Sc2AlN3 [I4/mmm], +1.5% uniaxial strain along [001]
functional: PBEsol
computed band-gap energy: 0.17 eV

selenious anhydride [No. 43]
functional: PBEsol
mean clamped-ion dielectric constant: 5.157
direction-averaged n(0): 2.271
experiment: SeO2 (P42/mbc): refractive index = 1.76 (at 589 nm)